Calculated properties

When CoFe6Si in No. 123 is calculated with r2SCAN meta-GGA, the hyperbolic window width ΔE is 0.00 eV, the chroma C* is 3, the lightness L* is 80, the CIELAB a* is -2, the yellowness (b*) is 3 and the smallest principal plasma frequency ħω_p is 4.97 eV.
When ZrSn2 in Fddd is calculated with r²SCAN+rVV10, the hyperbolic window width ΔE is 0.00 eV, the chroma C* is 2, the lightness L* is 78, the CIELAB a* is 0.00, the yellowness (b*) is -2 and the smallest principal plasma frequency ħω_p is 4.55 eV.
We ran r2SCAN meta-GGA on SmTh3Sn12 in P4/mmm and found that its hyperbolic window width ΔE is 0.00 eV, its chroma C* is 2, its lightness L* is 85.9, its CIELAB a* is 0.00, its yellowness (b*) is 2 and its smallest principal plasma frequency ħω_p is 6.06 eV.
When Ge4HfScZr4 in No. 83 is calculated with r2SCAN meta-GGA, the hyperbolic window width ΔE is 0.00 eV, the chroma C* is 3, the lightness L* is 74, the CIELAB a* is -1, the yellowness (b*) is 3 and the smallest principal plasma frequency ħω_p is 2.33 eV.
We ran r2SCAN meta-GGA on beta-CuPd and found that its hyperbolic window width ΔE is 0.00 eV, its chroma C* is 3, its lightness L* is 82, its CIELAB a* is 1, its yellowness (b*) is 3 and its smallest principal plasma frequency ħω_p is 6.04 eV.
When BaCu3Ni2 in No. 63 is calculated with r2SCAN meta-GGA, the hyperbolic window width ΔE is 0.00 eV, the chroma C* is 4, the lightness L* is 78.8, the CIELAB a* is 0.00, the yellowness (b*) is 4 and the smallest principal plasma frequency ħω_p is 1.88 eV.
When Er2Ge7Rh12 in No. 174 is calculated with r2SCAN meta-GGA, the hyperbolic window width ΔE is 0.00 eV, the chroma C* is 5, the lightness L* is 80, the CIELAB a* is 0.00, the yellowness (b*) is 5 and the smallest principal plasma frequency ħω_p is 1.53 eV.
We ran r2SCAN meta-GGA on MgGa2 in P6/mmm and found that its hyperbolic window width ΔE is 0.00 eV, its chroma C* is 3, its lightness L* is 95, its CIELAB a* is 1, its yellowness (b*) is 3 and its smallest principal plasma frequency ħω_p is 9.62 eV.
We ran r2SCAN meta-GGA on B2Ni3Pt2 in No. 12 and found that its hyperbolic window width ΔE is 0.00 eV, its chroma C* is 8, its lightness L* is 80, its CIELAB a* is 0.00, its yellowness (b*) is 8 and its smallest principal plasma frequency ħω_p is 3.85 eV.
We ran r2SCAN meta-GGA on Hg8In in No. 12 and found that its hyperbolic window width ΔE is 0.00 eV, its chroma C* is 5, its lightness L* is 86, its CIELAB a* is -1, its yellowness (b*) is -5 and its smallest principal plasma frequency ħω_p is 6.28 eV.
We ran r2SCAN meta-GGA on Ni3SiTa2 Laves phase and found that its hyperbolic window width ΔE is 0.00 eV, its chroma C* is 2, its lightness L* is 78, its CIELAB a* is 1, its yellowness (b*) is 2 and its smallest principal plasma frequency ħω_p is 2.82 eV.
When L21 MgNi2Sn is calculated with r2SCAN meta-GGA, the hyperbolic window width ΔE is 0.00 eV, the chroma C* is 9, the lightness L* is 70, the CIELAB a* is -5, the yellowness (b*) is -7 and the smallest principal plasma frequency ħω_p is 6.54 eV.